DFT results

Within r2SCAN0, the cesium vanadium molybdenum oxide CsVMo₂O₈ (P3̄) (remark: doubtful) is found to have a calculated widest gap near the Fermi level of 2.731 eV.
Zn4SSe3 (Amm2) was studied in MN15, where its calculated widest gap near the Fermi level equals 3.737 eV and its calculated gap between filled and empty levels equals 3.737 eV.
Within HSE06, Pb incorporated on the As sublattice (site 2 of 2) in cesium arsenide Cs₂As₃ (Fmmm) (1-in-18 replacement) is found to have a calculated widest gap near the Fermi level of 0.412 eV, a calculated gap between filled and empty levels of 0.412 eV, a net spin moment of the cell of 1 μB and a largest spin moment on one atom of 0.150 μB.
Within HSE06, a neutral missing Al atom (site 4 of 5) in gallium aluminum nitride GaAl₅N₆ (Amm2) (48-atom supercell) (remark: doubtful: the cell isn't fully relaxed) is found to have a calculated widest gap near the Fermi level of 3.659 eV and a calculated gap between filled and empty levels of 0.000 eV.
Re incorporated on the Al sublattice in tungsten aluminum oxide WAlO₄ (C2/m) (1-in-8 replacement) was studied in HSE06 (remark: doubtful: the cells may differ in a second way, such as a distortion that only some of them made, so their differences needn't come from the stated change), where its calculated widest gap near the Fermi level equals 1.399 eV and its calculated gap between filled and empty levels equals 0.000 eV.
Within HSE06, hexagonal InGaO₃ (P6₃/mmc) is found to have a calculated widest gap near the Fermi level of 3.316 eV and a calculated gap between filled and empty levels of 3.316 eV. Experimentally, InGaO3 (β-Ga2O3 type, C2/m) has a band gap of 3.3 eV (approximate).
the scandium indium chromium fluoride ScInCrF₆ (C2) was studied in HSE06, where its calculated widest gap near the Fermi level equals 3.979 eV, its calculated gap between filled and empty levels equals 3.979 eV and its largest spin moment on one atom equals 3.341 μB.
A neutral S vacancy (site 5 of 5) in Mg2Pb2SnS5 (R3m) (30-atom cell) was studied in PBEsol, where its calculated widest gap near the Fermi level equals 0.284 eV and its calculated gap between filled and empty levels equals 0.284 eV.
Within DD-PBE0, the indium gallium aluminum nitride In₃Ga₂Al₃N₈ (Cmm2) is found to have a calculated widest gap near the Fermi level of 2.221 eV and a calculated gap between filled and empty levels of 2.221 eV.
Within PBE0, In4PAsSb2 (I-42m) is found to have a calculated widest gap near the Fermi level of 0.873 eV and a calculated gap between filled and empty levels of 0.873 eV.
N substituting for O (next to 1 Ni and 3 Ti) in NiTi2O5 (Cmcm) (1 in 30) was studied in HSE06 (remark: doubtful), where its calculated widest gap near the Fermi level equals 1.851 eV.
Within HSE06, a neutral Li interstitial in francium copper sulfide FrCu₃S₂ (P3̄m1) (36-atom supercell) is found to have a calculated widest gap near the Fermi level of 2.521 eV, a calculated gap between filled and empty levels of 0.000 eV, a net spin moment of the cell of 0.999 μB and a largest spin moment on one atom of 0.011 μB.
A neutral O self-interstitial in vanadium titanium tantalum oxide VTiTaO₆ (P4₂nm) (36-atom supercell) was studied in PBEsol, where its calculated widest gap near the Fermi level equals 1.556 eV and its calculated gap between filled and empty levels equals 0.000 eV.
A neutral missing O atom (site 1 of 4) in MgZn₃Si₂O₈ (C2) (28-atom supercell) was studied in HSE06, where its calculated widest gap near the Fermi level equals 4.179 eV and its calculated gap between filled and empty levels equals 4.179 eV.
Within HSE06+SOC, Cd substituting for In in BaInCrF6 (P3m1) (1 in 6) (remark: doubtful) is found to have a calculated widest gap near the Fermi level of 1.742 eV.
Within HSE06, In incorporated on the Ga sublattice (site 2 of 5) in ordered Ga₀.₆₂₅Al₀.₃₇₅N (Pm) (doped with 10% indium) is found to have a calculated widest gap near the Fermi level of 3.536 eV and a calculated gap between filled and empty levels of 3.536 eV.